PBEsol gives B2SbP in P-4m2 an electron effective mass m* of 0.30 m_e.
Measurements on SnO2 (P42/mnm) find an electron mass of 0.3 m_e (density-of-states). mBJ predicts that tin(IV) oxide (SnO2) in #122 has an electron effective mass m* of 0.67 m_e.
r²SCAN gives BPSe4 in I-4 an electron effective mass m* of 1.09 m_e.
PBEsol predicts that Ga2BP3 in #156 has an electron effective mass m* of 0.36 m_e.
MS2 gives Zn3MgO4 in #215 an electron effective mass m* of 0.21 m_e.
MS2 gives HgMgS2 in #115 ([001] axis strained uniaxially by -2%) an electron effective mass m* of 0.18 m_e.
TPSS gives MgAl2O4 spinel in Fd-3m (-4.5% biaxial strain in the (001) plane) an electron effective mass m* of 0.38 m_e.
LDA+SOC gives InBPSb in #160 ((0001) biaxial strain, ε∥ = +3%, ε⊥ = 0) (remark: doubtful: the gap is so narrow that the bands may be inverted) an electron effective mass m* of 0.18 m_e.
PBEsol predicts that rhombohedral sodium azide (5 GPa) has an electron effective mass m* of 1.36 m_e.
When SiO2 (amorphous) is measured, the electron mass is 0.5 m_e (film, tunnelling effective mass, thermally grown thin oxide, Fowler-Nordheim tunnelling). LDA predicts that β-cristobalite SiO2 in I-42d has an electron effective mass m* of 0.55 m_e.
r²SCAN predicts that ScInN2 in P4/mmm (1 + 1 superlattice) has an electron effective mass m* of 0.13 m_e.
LDA gives half-Heusler SnPdHf in #216 an electron effective mass m* of 0.50 m_e.
PBE+D3(BJ) gives zinc silicon nitride (ZnSiN2) in #156 (-2% (0001) biaxial strain) an electron effective mass m* of 0.31 m_e.
In the lab, CdF2 (Fm-3m) shows an electron mass of 0.4 m_e. BLYP+D3 predicts that cubic cadmium difluoride has an electron effective mass m* of 0.38 m_e.
PBEsol predicts that BeCdSSe in #156 has an electron effective mass m* of 0.15 m_e.
optB88-vdW gives AlSc3N4 in #139 (+1% (001) biaxial strain) an electron effective mass m* of 0.25 m_e.
PW91 gives InGaB2N4 in I-4 an electron effective mass m* of 0.45 m_e.
WC gives K2Li2TeS in Imma an electron effective mass m* of 0.28 m_e.
WC gives NaI in Fm-3m an electron effective mass m* of 0.26 m_e.
Experimentally, unstrained CdTe (F-43m) has an electron mass of 0.11 m_e (298 K). PBE+D3(BJ) predicts that cadmium(II) telluride (CdTe) (+1% (001) biaxial strain) has an electron effective mass m* of 0.06 m_e.
When CuBr (F-43m) is measured, the electron mass is 0.2 m_e (zincblende). LDA predicts that gamma-CuBr in F-43m has an electron effective mass m* of 0.11 m_e.
optB86b-vdW predicts that AlInN2 in #160 has an electron effective mass m* of 0.14 m_e.
LDA predicts that NaMgAs in P4/nmm has an electron effective mass m* of 0.11 m_e.
LDA (VWN) predicts that AlGaP2 in #156 has an electron effective mass m* of 0.28 m_e.